Computed values

At the rVV10 level, a sheet of SnZrBr6 (C2/m) (1 layer) shows a valence band maximum below the vacuum level of 6.47 eV.
At the r2SCAN-L level, the SSc₄ (101̄1) surface (R3̄m, no. 166) (11.7-Å-thick slab) shows a workfunction of 2.88 eV.